r²SCAN, averaged at 300 K gives Al7LiN10Si2 [Pca21, orthorhombic] an avg. mh* of 2.54 m_e.
r²SCAN+D4, averaged at 300 K gives CuLiSe4W [I222, orthorhombic] an avg. mh* of 1.75 m_e.
r²SCAN, averaged at 300 K gives CrHfKS4 [P2/m, monoclinic] an avg. mh* of 0.84 m_e.
r²SCAN, averaged at 300 K predicts that AlGeTc [C2/m, monoclinic] has an avg. mh* of 0.58 m_e.
r²SCAN, averaged at 300 K predicts that Tl2Pb2Ge2O7 [P-3m1] has an avg. mh* of 2.02 m_e.
r²SCAN+U+rVV10, averaged at 300 K gives lanthanum chromium oxide (LaCrO3) [R-3c, rhombohedral] an avg. mh* of 4.24 m_e.
a calculation of effective masses (r²SCAN on HSE06's structure, without spin-orbit coupling) gives CdClS2Sb [Pnma, orthorhombic] an avg. mh* of 2.73 m_e, a m*_DOS,e of 1.15 m_e, a smallest principal value of the conduction-band effective mass tensor of 0.18 m_e, a heaviest principal electron mass of 4.82 m_e, an energy separation to the next conduction band at the CBM of 0.09 eV and a hole density-of-states effective mass of 4.26 m_e.
r²SCAN, averaged at 300 K gives KNbS2 [P63/mmc] an avg. mh* of 0.56 m_e.